Task: estimate the HSE06 ΔSCF on r²SCAN+rVV10 geometries result for a C atom (in C6H15O3Si; bonded to 3 H and C; one of 3 alike) of the adsorbed product of the step O-H* + Si(OEt)4 → O-Si(OEt)3* + EtOH on hydroxylated α-cristobalite SiO$_2$(101) (single silanols, 4.9 OH/nm²) (surface coverage 0.61 nm⁻²) (remark: its lab check passed, but had no case like this; the product may have lower forms).
Answer: C 1s BE (vs. E$_{vac}$ of the adsorbate-free surface, one-point calibration to experiment) 290.36 eV